Simulation summary

1. Ir3Si5Y2 (No. 15), In(Si) center (site 3 of 3), 1/20 substitution: r2SCAN meta-GGA substitution energy 1.68 eV
2. CaO8TeZr2 (No. 65), Ba(Ca) center, 1/4 substitution: GAM (remark: doubtful: it includes the strain energy of another functional's geometry) substitution energy 2.13 eV
3. Hg2MgSSe2 (No. 36), Bi(Hg) center, 1/12 substitution: r2SCAN meta-GGA (remark: doubtful) substitution energy 1.00 eV
4. VCo3 (Pm-3m), Ge substituting for V, 1 in 8: r2SCAN meta-GGA substitution energy 0.52 eV
5. Ag2Ba2F2SeTe (No. 99), Bi(Se) center, 1/4 substitution: DFT (PBEsol) substitution energy 2.10 eV
6. ZrTiTa2N4 (Pmm2), Mo substituting for Ti, 1 in 4: DFT (PBEsol) substitution energy 2.74 eV
7. LaRu2Si2Y (No. 99), Gd(Y) center, 1/4 substitution: HSE06 hybrid DFT (remark: doubtful: it includes the strain energy of another functional's geometry) substitution energy 0.24 eV
8. beta-InSe (No. 194), Ir(In) center, 1/16 substitution: r2SCAN+D3(BJ) (remark: doubtful) substitution energy 3.03 eV
9. vysotskite (PdS) (No. 84), Br(S) center, 1/16 substitution: HSE06 hybrid DFT (remark: doubtful: it includes the strain energy of another functional's geometry) substitution energy 1.05 eV
10. CuAu-ordered CuInS2 (P-4m2), Ru substituting for In, 1 in 8: HSE06 hybrid DFT substitution energy 2.30 eV
11. hexagonal LiO, Ag(Li) center (site 2 of 2), 1/16 substitution: r2SCAN meta-GGA substitution energy 6.02 eV
12. GeNi2 (No. 194), Zn(Ge) center, 1/12 substitution: DFT-LDA (remark: doubtful: it includes the strain energy of another functional's geometry) substitution energy 0.04 eV
13. LiNbO2 (P63/mmc), Sc substituting for Nb, 1 in 8: DFT (PBEsol) (remark: doubtful) substitution energy -0.43 eV
14. WPt2 (Immm), Cd substituting for W, 1 in 9: mBEEF (remark: doubtful: it includes the strain energy of another functional's geometry) substitution energy 1.49 eV
15. Co2HfSi2 (No. 139), Nb(Si) center, 1/10 substitution: r2SCAN meta-GGA substitution energy 3.88 eV
16. La2RhSi3 (No. 191), Ga(Si) center, 1/12 substitution: optB88-vdW (remark: doubtful: it includes the strain energy of another functional's geometry) substitution energy 0.33 eV
17. Ag3Br4Li (No. 121), Pb(Li) center, 1/4 substitution: HSE06 hybrid DFT (remark: doubtful: it includes the strain energy of another functional's geometry) substitution energy 4.15 eV
18. CeMo6S8 (No. 148), Cr(Mo) center, 1/12 substitution: DFT (PBEsol) substitution energy 0.28 eV
19. B4O7Pb (No. 31), Ga(Pb) center, 1/4 substitution: N12 (remark: doubtful: it includes the strain energy of another functional's geometry) substitution energy 1.69 eV
20. Al4As5In4Sb3 (No. 8), S(As) center (site 3 of 5), 1/10 substitution: HSE06 hybrid DFT (remark: doubtful: it includes the strain energy of another functional's geometry) substitution energy 0.31 eV
21. C5Nb2Si3 (No. 156), N(C) center (site 3 of 5), 1/20 substitution: PET-MAD-S 1.6 (machine-learned potential) substitution energy -1.99 eV
22. K4MgCdSn2 (P-6m2), Ba substituting for K (next to 4 K, 3 Mg and 4 Sn), 1 in 16: r2SCAN+SOC (remark: doubtful: it includes the strain energy of another functional's geometry) substitution energy -0.50 eV
23. Cd2Hg2SSe3 (No. 6), Te(Se) center (site 1 of 3), 1/12 substitution: PET-OMat-S (machine-learned potential) substitution energy 0.23 eV
24. Ge2Sn (No. 141), In(Sn) center, 1/10 substitution: DFT (PBEsol) substitution energy 0.33 eV
25. B2 CuPd, Sb(Pd) center, 1/16 substitution: r2SCAN+SOC (remark: doubtful: it includes the strain energy of another functional's geometry) substitution energy -0.36 eV
26. La2MoO6 (No. 14), Cr(Mo) center, 1/4 substitution: HSE06 hybrid DFT substitution energy 3.77 eV
27. 4H(a)-Se2Ta, Nb(Ta) center (site 1 of 3), 1/12 substitution: rVV10 substitution energy -0.21 eV
28. GeSi2Sn (No. 24), P(Si) center (next to 2 Ge and 2 Si), 1/16 substitution: r2SCAN+rVV10 substitution energy 0.43 eV
29. Se3Y4Zn (No. 221), Hg(Zn) center, 1/4 substitution: vdW-DF-cx (remark: doubtful: it includes the strain energy of another functional's geometry) substitution energy -0.79 eV
30. SeTe2 (No. 160), Sb(Se) center, 1/16 substitution: vdW-DF2 (remark: doubtful: it includes the strain energy of another functional's geometry) substitution energy 0.72 eV
31. As2IrLaRh (No. 67), Si(As) center (4-fold site), 1/12 substitution: r2SCAN meta-GGA substitution energy -0.43 eV
32. K2NiF4-type Ca2SiO4 (I4/mmm), Au substituting for Si, 1 in 5: r2SCAN meta-GGA substitution energy 11.32 eV